Relaxed structures from a DFT study of interstitial H near the interface of HfO2 on Ge(001)

They can include metastable forms and reference structures, such as a clean host or a free molecule. Learned potentials proposed many of the starting structures, and made any amorphous part.

A periodic cell (Ge176H9Hf74O172, charge -1), relaxed in HSE06:
431
Lattice="11.3521 11.3521 0 -11.3521 11.3521 0 -0.0988 -0.4446 27.7928" pbc="T T T"
Ge 0.347 2.414 0.487
Ge -3.172 5.519 0.532
Ge -5.459 7.941 0.518
Ge 5.84 7.975 0.507
Ge -0.256 8.767 0.453
Ge 0.354 13.806 0.485
Ge -0.265 20.106 0.479
Ge 3.287 5 0.625
Ge -8.694 11.394 0.628
Ge 2.658 11.427 0.605
Ge -3.231 16.889 0.552
Ge -2.552 11.266 0.692
Ge 8.787 11.27 0.702
Ge -6.26 14.592 0.651
Ge 5.122 14.592 0.67
Ge 3.318 16.345 0.671
Ge -1.522 7.022 1.685
Ge -4.257 9.777 1.732
Ge 7.077 9.782 1.732
Ge -1.547 18.37 1.698
Ge 1.459 4.075 1.926
Ge 4.193 6.889 1.933
Ge -7.154 12.729 1.937
Ge 4.205 12.732 1.938
Ge 1.468 15.436 1.949
Ge 4.225 18.243 1.949
Ge 1.301 9.91 1.963
Ge -4.441 15.45 2.049
Ge 6.954 15.451 2.044
Ge 1.305 21.24 1.986
Ge -1.261 1.372 2.086
Ge -1.258 12.735 2.07
Ge -0.058 5.593 3.152
Ge -5.683 11.226 3.198
Ge 5.666 11.229 3.205
Ge -0.064 16.949 3.161
Ge -2.859 8.402 3.259
Ge 2.773 8.412 3.255
Ge -2.862 14.096 3.344
Ge -2.875 19.762 3.267
Ge 2.788 19.754 3.27
Ge -8.577 14.027 3.449
Ge 8.5 14.092 3.362
Ge 5.617 5.6 3.464
Ge 0.012 11.254 3.52
Ge 2.783 14.025 3.455
Ge 5.65 16.946 3.467
Ge 0.016 22.596 3.533
Ge -1.435 4.224 4.709
Ge 1.356 6.972 4.652
Ge -7.111 9.838 4.675
Ge 4.235 9.833 4.668
Ge -4.272 12.608 4.69
Ge 7.08 12.609 4.699
Ge -1.444 15.571 4.702
Ge 1.358 18.322 4.659
Ge -4.26 7.046 4.776
Ge 7.074 7.043 4.772
Ge -1.48 9.792 4.764
Ge -7.153 15.487 4.806
Ge 4.215 15.486 4.8
Ge -1.487 21.147 4.774
Ge -9.935 12.666 4.915
Ge 1.416 12.661 4.905
Ge 2.761 5.586 6.135
Ge -0.023 8.374 6.131
Ge -5.68 14.049 6.133
Ge 5.678 14.055 6.138
Ge 2.777 16.937 6.128
Ge -0.026 19.725 6.133
Ge -0.048 2.792 6.194
Ge -2.839 5.621 6.171
Ge -5.708 8.454 6.159
Ge 5.637 8.456 6.157
Ge -8.478 11.22 6.213
Ge -2.888 11.23 6.155
Ge 2.872 11.219 6.202
Ge 8.468 11.243 6.168
Ge -0.045 14.141 6.178
Ge -2.848 16.969 6.162
Ge -4.269 4.158 7.54
Ge -7.157 7.013 7.535
Ge 4.187 7.012 7.53
Ge -1.464 12.668 7.545
Ge -4.274 15.502 7.532
Ge -1.472 1.336 7.573
Ge 1.389 4.2 7.607
Ge -1.417 7.01 7.611
Ge 1.406 9.788 7.551
Ge -4.292 9.857 7.603
Ge 7.065 9.852 7.593
Ge -7.069 12.672 7.612
Ge 4.28 12.667 7.595
Ge 1.394 15.55 7.585
Ge -1.43 18.357 7.605
Ge 1.391 21.146 7.553
Ge -0.033 -0.119 8.947
Ge -5.72 5.588 8.93
Ge 5.617 5.577 8.915
Ge -0.015 11.237 8.937
Ge -2.857 2.786 8.995
Ge 2.827 2.755 8.991
Ge -0.018 5.597 9.042
Ge -8.566 8.391 8.995
Ge 2.797 8.398 9.008
Ge -2.829 8.467 9.005
Ge 8.522 8.466 9.007
Ge 5.681 11.265 9.021
Ge -2.849 14.104 8.961
Ge 2.847 14.127 8.969
Ge -0.007 16.946 9.018
Ge -5.687 11.251 9.051
Ge 1.37 1.317 10.335
Ge -4.29 7.019 10.318
Ge 7.047 7.003 10.292
Ge 1.41 12.67 10.309
Ge -1.398 4.151 10.44
Ge 4.222 4.215 10.418
Ge -7.172 9.826 10.4
Ge 4.244 9.819 10.377
Ge -4.238 12.705 10.402
Ge 7.103 12.699 10.4
Ge -1.392 15.474 10.383
Ge 4.229 15.57 10.425
Ge 1.373 7.03 10.476
Ge -1.386 9.87 10.464
Ge 9.935 9.876 10.476
Ge 1.35 18.389 10.464
Ge -2.842 5.667 11.733
Ge -5.723 8.388 11.746
Ge 2.82 11.281 11.726
Ge -2.858 16.955 11.655
Ge -0.05 2.614 11.835
Ge 5.654 8.377 11.769
Ge -8.652 11.218 11.784
Ge 0.05 14.033 11.802
Ge -5.693 14.103 11.78
Ge 5.691 14.139 11.789
Ge 2.744 5.578 11.887
Ge -2.754 11.375 11.854
Ge 8.619 11.448 11.863
Ge 2.769 16.969 11.866
Ge 0.008 8.461 11.974
Ge 0.032 19.84 11.967
Ge -4.29 9.93 13.04
Ge 7.122 9.917 13.02
Ge -4.076 4.092 13.135
Ge -7.218 12.694 13.069
Ge 4.196 12.728 13.13
Ge -4.119 15.447 13.091
Ge 1.294 4.111 13.234
Ge -1.501 18.308 13.191
Ge -7.154 7.031 13.258
Ge -1.455 6.982 13.335
Ge 4.197 7.001 13.254
Ge 1.491 9.962 13.307
Ge 1.352 15.515 13.271
Ge -1.314 12.718 13.398
Ge -1.127 1.096 13.514
Ge -10.1 10.089 13.504
Ge -5.45 5.673 14.32
Ge -5.424 17.045 14.312
Ge 5.579 11.192 14.381
Ge -5.79 11.273 14.376
Ge -2.232 3.146 14.5
Ge -0.577 5.024 14.49
Ge -3.148 8.384 14.514
Ge 8.312 8.39 14.493
Ge -2.278 14.671 14.542
Ge -0.556 16.459 14.451
Ge 2.781 2.685 14.589
Ge 3.205 8.8 14.623
Ge -8.161 8.896 14.565
Ge 2.664 13.923 14.649
O -4.567 7.248 14.718
O 6.837 7.238 14.715
Ge 0.314 11.495 14.872
O -6.871 10.091 15.208
O 4.429 10.058 15.208
H -10.028 12.243 15.315
Ge -0.553 20.756 15.439
H 6.354 11.912 15.501
H -5 12.015 15.468
O 1.51 12.755 15.494
O -7.37 14.674 15.615
O -9.518 12.939 15.751
H -0.11 5.307 15.908
H -0.126 16.795 15.868
O -5.43 16.629 16.04
O -5.503 5.275 16.052
O 3.564 14.23 16.105
O -2.761 3.069 16.191
O 3.099 5.745 16.216
O -8.397 8.457 16.236
O 2.628 8.531 16.229
O -3.308 8.839 16.224
O 8.057 8.773 16.248
O -2.742 14.424 16.222
O -0.324 10.76 16.303
O 3.052 17.003 16.307
O 0.403 19.656 16.518
O -2.852 5.987 16.681
O -2.851 17.277 16.723
O 10.479 10.58 16.757
Hf -4.662 7.162 16.872
Hf 6.654 7.18 16.855
O 0.169 7.823 16.894
O 5.017 8.095 17.216
Hf 4.119 4.456 17.322
Hf 1.984 18.352 17.337
Hf 1.942 6.859 17.366
O -6.249 8.072 17.44
O 2.251 10.763 17.408
O -6.995 12.043 17.448
O 4.421 12.045 17.431
Hf -3.778 4.221 17.48
Hf -7.142 9.852 17.47
Hf 4.202 9.904 17.504
O -9.204 10.62 17.466
O -3.091 11.926 17.525
O -5.555 14.397 17.477
O 5.851 14.423 17.51
Hf -3.87 15.546 17.471
Hf 4.068 15.792 17.494
O 8.286 11.89 17.652
Hf 2.508 12.744 17.693
Hf 0.553 9.636 17.845
O -5.139 10.428 17.8
O 6.264 10.388 17.835
O 2.394 3.25 17.893
O 0.327 5.637 17.93
O 0.298 17.272 17.867
Hf -5.045 12.517 18.031
Hf 6.343 12.512 18.023
Hf -8.878 12.555 17.96
Hf -1.424 6.871 18.079
Hf -3.08 9.946 18.116
Hf 8.365 9.862 18.078
O 2.228 14.772 18.072
Hf -1.624 17.948 18.273
Hf 0.385 21.173 18.255
O -5.34 5.639 18.405
O 5.855 5.65 18.367
O -1.357 8.919 18.386
O -3.575 7.768 18.548
O -1.303 19.89 18.527
O 7.688 7.726 18.577
O 0.465 12.655 18.553
Hf -1.621 12.989 18.645
O 0.502 1.116 18.696
Hf -1.541 1.496 18.704
O 2.904 5.575 18.776
O 2.045 8.31 18.791
O 2.921 17.101 18.822
O -0.815 3.456 18.921
O -0.923 15.023 18.859
O 1.825 19.653 18.927
O -2.832 5.264 18.986
O -3.384 14.078 18.951
O 8.057 14.066 18.989
O -3.078 16.59 19.033
Hf 1.05 4.191 19.114
Hf 0.914 15.728 19.199
O 9.919 10.842 19.334
O -1.612 11.134 19.397
O -7.298 9.869 19.547
O 4.09 9.939 19.549
O 0.93 10.296 19.781
O 2.868 12.548 19.756
O 4.293 15.113 19.846
Hf -4.415 6.516 19.934
O -5.591 12.262 19.92
O 5.779 12.294 19.907
O -1.036 6.734 20.03
O -3.78 10.144 20.046
O 7.643 10.156 20.037
O -8.456 12.447 19.962
O -7.054 15.062 19.998
Hf -4.581 17.821 19.954
O -10.365 10.356 20.084
O -1.125 17.474 20.194
Hf -2.236 3.969 20.448
Hf -2.203 15.447 20.538
O -5.351 8.17 20.587
O 5.969 8.185 20.577
Hf 0.929 12.223 20.56
Hf -8.861 9.114 20.75
Hf 2.466 9.147 20.652
Hf -5.673 10.26 20.733
Hf 5.733 10.27 20.716
O -1.365 13.311 20.741
O 1.183 14.3 20.743
O -1.325 1.721 20.778
O 1.243 2.92 20.764
O 1.321 5.436 20.831
Hf 3.422 5.425 20.773
Hf 3.465 16.803 20.786
Hf 0.972 0.902 20.933
Hf 4.422 13.452 20.885
O 1.326 16.829 20.928
Hf -6.884 13.418 21.012
Hf 9.254 10.309 21.221
Hf -2.159 10.433 21.21
O -3.427 5.443 21.323
O 3.366 7.366 21.259
O -3.494 16.87 21.372
O 3.386 18.702 21.353
O -5.93 5.786 21.468
O 5.364 5.795 21.499
O -0.845 4.507 21.801
Hf -0.424 6.763 21.87
O -1.945 19.825 21.94
O 0.867 8.393 21.994
O -1.941 8.595 21.955
O 4.14 9.574 22.049
O 1.984 10.902 21.962
O -0.848 15.712 22.031
Hf -0.386 17.999 21.997
O -3.236 3.089 22.099
O -7.197 9.568 22.089
O -0.497 11.262 22.136
O -3.28 14.51 22.126
O 0.858 19.666 22.062
O -9.365 10.875 22.185
O 10.843 11.111 22.267
O 5.388 11.703 22.323
Hf -6.197 7.745 22.412
Hf 5.095 7.764 22.401
O -5.981 11.709 22.365
Hf 1.002 4.02 22.502
O 3.034 4.455 22.527
O 8.246 11.561 22.466
O -3.125 11.669 22.454
O -8.184 13.136 22.54
O 3.192 13.15 22.459
O 5.377 14.491 22.525
Hf 1.07 15.29 22.546
O 3.094 15.77 22.488
Hf -4.576 4.555 22.732
O 6.738 9.298 22.749
O -6.02 14.504 22.652
Hf -1.813 1.816 22.814
O -4.603 9.319 22.762
Hf -1.759 13.298 22.809
Hf -4.608 15.927 22.776
O 0.299 2.061 23.14
Hf 0.595 9.915 23.3
Hf 3.574 11.269 23.303
O 0.787 5.863 23.449
O -1.789 6.501 23.424
O -4.58 6.764 23.375
O 6.713 6.777 23.406
Hf -7.76 11.266 23.436
O 0.286 13.493 23.35
Hf 0.628 21.155 23.427
O 0.82 17.161 23.497
O -1.787 17.808 23.499
Hf -2.993 8.201 23.719
Hf 8.332 8.153 23.739
Hf 6.688 11.127 23.903
Hf -4.629 11.16 23.921
Hf -7.592 14.634 24.001
Hf 3.853 14.593 23.951
O 2.4 9.811 24.228
O 4.54 7.525 24.338
O -8.898 9.746 24.325
O -1.794 3.366 24.439
O -6.741 7.504 24.356
O -0.995 9.097 24.374
O -1.015 20.368 24.431
O -1.91 14.743 24.484
O 1.709 3.691 24.576
O 1.859 15.048 24.611
O -3.987 4.654 24.663
O -6.38 10.476 24.744
O 4.928 10.475 24.684
O -1.957 12.288 24.653
O 9.505 12.274 24.685
O -4.079 16.035 24.718
O 4.856 16.097 24.804
O 4.734 4.789 24.882
O -3.342 9.904 24.949
O 8 9.896 24.937
O -8.41 12.766 24.946
O 3.055 12.755 24.882
O 6.937 12.92 24.897
O 0.346 11.222 25.032
O -4.528 12.927 24.966
Hf 0.96 1.747 25.099
Hf -2.038 5.385 25.059
O -10.995 11.149 25.079
Hf 1.078 13.111 25.186
Hf -2.088 16.717 25.151
Hf -5.278 6.304 25.3
Hf 5.996 6.325 25.319
Hf 1.424 5.744 25.397
O -3.238 7.026 25.51
Hf 1.442 17.045 25.451
O -3.28 18.39 25.532
Hf -7.709 8.807 25.642
Hf 3.588 8.868 25.581
Hf 9.797 10.533 25.628
Hf -1.538 10.586 25.602
O 2.146 7.522 25.792
Hf -2.943 13.642 25.819
Hf 8.495 13.654 25.808
O 2.198 18.811 25.83
O -0.372 5.704 26.103
O -0.373 17.019 26.127
O -0.32 2.324 26.642
O -0.286 13.73 26.641
O -6.102 7.805 26.682
O 5.185 7.845 26.673
O -2.737 4.107 26.946
O 2.516 4.85 26.863
H 0.343 7.947 26.949
O 2.552 16.17 26.903
O -2.756 11.865 27.044
O 8.593 11.851 27.038
H -5.873 13.747 27.041
H 5.483 13.759 27.047
O -2.782 15.465 26.977
H 0.322 19.282 26.971
O 3.314 9.982 27.223
O -8.008 9.931 27.276
O -4.655 6.037 27.625
O -1.445 9.706 27.591
O 9.893 9.689 27.617
O -9.866 12.174 27.626
O 1.519 12.236 27.587
O -4.703 17.417 27.63
